Computed values

r²SCAN predicts that Ga12AuCa2 (P4/mmm, tetragonal) has a calculated E_g^SOC of 0.00 eV. r2SCAN+U predicts that ULiCsI6 (P-31c, trigonal) has a U-projected spin moment magnitude from a calculation with spin-orbit coupling of 1.98 Bohr magnetons. r²SCAN predicts that GaTcTi (I4mm, tetragonal) has a volume of 15 Å3/atom. r²SCAN gives Pd12FeTi3 (P4/mmm, tetragonal) an electric field gradient (EFG) V_zz at iron nuclei of -0.22 ×10²¹ V/m² and a Fe-site field-gradient asymmetry parameter of 0.08. r²SCAN gives Rh2Y2Si (C2/c, monoclinic) an unscreened Drude plasma frequency ħω_p of 2.98 eV, a lowest bare plasma energy over all polarisations of 2.13 eV, a lowest volume plasmon energy E_p of 14.59 eV, an absorptance averaged over the solar spectrum in the opaque limit of 44 %, a visible light transmittance of a 10 nm film of 29 % and a width of the photon-energy range with hyperbolic dispersion of 0.00 eV. r2SCAN+rVV10 predicts that C16H11NO (P-1) has a volume of 10 Å3/atom. r²SCAN gives UFeRbS3 (Cmcm, orthorhombic) an E_f of -1.5 eV atom⁻¹. r2SCAN+rVV10 predicts that the 151Eu Mössbauer spectrum of ZnEuSrTe3 (Cmcm, orthorhombic) has a europium isomer shift referenced to EuF3 of -12.0 mm/s, a Eu quadrupole interaction eQV_zz of -2.93 mm/s, an electric field gradient (EFG) V_zz at europium nuclei of -2.33 ×10²¹ V/m² and a Eu-site field-gradient asymmetry parameter of 0.68.